Calculated properties

compound; space group; system; method; remark; result
Ni4Zr3Si4; Immm; Hf substituting for Zr (HfZr) (12-fold site), substituted fraction x = 1/9; r2SCAN+rVV10; -; substitution energy E_sub 0.07 eV
MnLi2Br5; Cm; Ni substituting for Mn (NiMn), substituted fraction x = 1/4; HSE12; -; "calculated largest energy gap near the Fermi level 1.407 eV; calculated gap between the highest occupied and lowest unoccupied levels 1.407 eV; total magnetization of the cell 3 μ_B; maximum local spin moment 4.069 μ_B"
WNbTiN3; P-6; neutral vacancy on the N sublattice (VN), relative to the pure elements, supercell of 36 atoms; GGA-PBEsol; -; formation energy 4.46 eV
Co2Ag3Al3; Cm; (010) surface, 7.2 Å film; HSE03; doubtful; work function φ 4.00 eV
PbGe2Br6; R-3m; -; LDA; -; "calculated largest energy gap near the Fermi level 1.936 eV; calculated gap between the highest occupied and lowest unoccupied levels 1.936 eV"
CoZrSi; P4/nmm; -; GGA-PBEsol; -; ΔHf -0.92 eV per atom
CdHg4Se3Te2; Imm2; (100) surface, 4.5 Å film; LDA; -; IP 5.51 eV
Co3FeY2Si4; P-4m2; Rh substituting for Co (RhCo) (site 2 of 3), substituted fraction x = 1/12; r²SCAN; -; N(E) within ~0.4 eV of EF 0.493 states/eV per atom
CoIr6Ru5; Immm; -; r²SCAN; -; "N(E) within ~0.4 eV of EF 0.922 states/eV per atom; spin polarization near EF -6.85 %; maximum local spin moment 1.915 μ_B"
Bi2Sb2STe5; P2/m; -; GW (G0W0 from r2SCAN); -; calculated E_gap 0.39 eV
CoRu3GeSi3; R3; -; HISS; -; calculated E_gap 0.00 eV
2H-niobium disulphide; -; I substituting for S (IS), substituted fraction x = 1/16; PET-MAD-S 1.6 (machine-learned potential); doubtful: it includes the strain energy of another functional's geometry; substitution energy E_sub 0.31 eV